{"formula": "In₂Te₄S", "sg": "C2/m, No. 12", "xc": "r²SCAN+D4", "remark": "doubtful: it includes the strain energy of another functional's geometry", "energy of mixing ΔE_mix (reference states: In₂Te₅ and In₂S₅, both in space group C2/m) [meV per atom]": 110.8}